At the r2SCAN level, MgHf4N5 (I4/m) shows a compression modulus of 258 GPa. At the r2SCAN level, MgZnSi2P4 (I-4) shows a compression modulus of 86 GPa. According to r²SCAN+rVV10, K3Na3CuBr8 (C2/m) has a formation energy per atom of -1.54 eV atom⁻¹. According to r2SCAN, SrVRuAs2 (I-4m2) (remark: metallic, and in good metals electrons carry most of the heat) has a B/G of 3.11, a compressional wave velocity of 4.15 km/s, a S-wave velocity VS of 1.97 km/s, an average elastic wave velocity vm of 2.22 km/s, a Debye temperature of 242 K and a minimum lattice thermal conductivity of 0.61 W/m·K. At the r2SCAN level, Sr3Ag2Zn9 (Immm) shows a Vzz(Ag) of 8.89 ×10²¹ V/m² and an Ag quadrupolar asymmetry parameter ηQ of 0.34. According to r2SCAN, LiCo5S8 (F-43m) has a Co 3d contribution to N(EF) in states per eV per Co atom of 0.45 and a S 3p contribution to N(EF) in states per eV per S atom of 0.35. According to r²SCAN+rVV10, RbGe2Br5 (Cmcm) has a Rb 4p PDOS per atom integrated over occupied states of 6.0, a band center ε_4p − E_VBM of occupied Rb states of -10.31 eV, a Ge 4s PDOS per atom integrated over occupied states of 1.9, a band center ε_4s − E_VBM of occupied Ge states of -6.65 eV, a Ge 4p PDOS per atom integrated over occupied states of 1.7 and a Br 4p PDOS per atom integrated over occupied states of 5.4. According to r2SCAN, KYP4O12 (P2_1) has a stiffness coefficient c46 of -3.9 GPa.